DFT results

Q: What does ωB97M-V/SMD//B3LYP-D4 with no outer waters give for [Cu(C₃H₄N₂)₂(OH)(H₂O)₂]⁺ dissolved in water (square pyramidal, doublet, ligand bound by 2 ring N, protonated at ring N ×2; ligand, in any protonation state: pyrazole)?
A: The partial charge on Cu from IAO population analysis is 1.37 e, the mean intrinsic atomic orbital charge per pyrazole ligand is 0.12 e, the average H2O ligand charge (IAO) is 0.07 e, the intrinsic atomic orbital (IAO) charge of the hydroxo ligand is -0.75 e, the IAO partial charge of the most positively charged hydrogen atom is 0.434 e and the electron spin population at the copper centre is 0.71.